Simulation summary

With RPBE ΔSCF on r2SCAN+rVV10 geometries, we obtain for a surface Co atom (bonded to 9 Co, and to W of the adsorbate; level with the adsorbate-free surface's top heavy atom; one of 2 alike) beside the adsorbed product of the step W(CO)5* → W(CO)4* + CO* (earlier: W(CO)6 dissociates at its bond to CO) on adsorbate-free Co(0001) (adsorbed at an areal density of 1.19/nm²) (remark: its lab check passed, but had no case like this; the product may have lower forms; about the mean of a spin-split line) a XPS chemical shift of Co 2p3/2 from the substrate component of -0.05 eV.